| Crystal | Symmetry | System | Theory | Remark | Result |
|---|---|---|---|---|---|
| C₆H₁₀Cl₄N₄Ni | P-1 | - | RS-DDH | - | calculated electronic band gap 5.38 eV |
| TeAsI | C2/m | - | PET-OMat-S+D3(BJ) (machine-learned potential) | without LO-TO splitting | top zone-centre optical mode 213 cm⁻¹ |
| Mg₄Sb₂S | I4/mmm | - | r2SCAN | - | enthalpy of formation -0.64 eV atom⁻¹ |
| Hf2Pt2Co2ZnGa | P-4m2 | +2.25% uniaxial strain along [110], other dimensions held | r2SCAN | - | magnetic moment 0.38 μB per atom |
| Mn₂Sc | Fd-3m | - | vdW-DF-cx | - | calculated electronic band gap 0.00 eV |
| MnRbS₂ | I-4m2 | on the lattice of RbMnSe2 | PBEsol+DMFT | - | largest screened d-shell local moment in the paramagnetic phase 3.620 μ_B; highest instantaneous on-site magnetic moment of the d electrons 3.817 μ_B |
| Al5InP2As4 | P3m1 | - | WC | - | hole effective mass mh* harmonically averaged over directions 0.261 m_e |
| Pd2TeSeS2 | P1 | P1 order with 56% unlike pairs | TM | doubtful: it includes the strain energy of another functional's geometry | E − E(P21 ordering) -1.007 meV atom⁻¹ |
| Cu₄CaSbAs | Cmmm | at 6 GPa | r2SCAN | - | reflectivity R(λ = 589 nm) 50.91 %; RI at 589 nm 3.688; extinction coefficient κ (λ = 589 nm) 2.841; RI at 193 nm 1.582; extinction coefficient κ (λ = 193 nm) 1.935 |
| SnSc₆Te₄S | C2/m | - | LDA | - | DOS within ~0.4 eV of EF 0.566 states/eV per atom |
| IrSnTe4 | P2/m | - | HSE06+D3(BJ) | - | volume 25.4 Å^3/atom |
| NbVCrN₃ | I4mm | - | HSE06 | doubtful | DOS within ~0.2 eV of EF 0.234 states/eV per atom; spin polarization around the Fermi energy 15.62 %; highest spin magnetic moment among all atomic sites 2.894 μ_B |